Simulation summary

SevenNet-l3i5 (machine-learned potential) predicts that CeMgNi2P2 (P-3m1, trigonal) has an atomic volume of 15.5 Å^3/atom.
rev-vdW-DF2 predicts that HfS2Se2Ti (P-3m1, trigonal) (biaxial ε_∥ = -0.5%, (0001) plane) has an atomic volume of 21.5 Å^3/atom.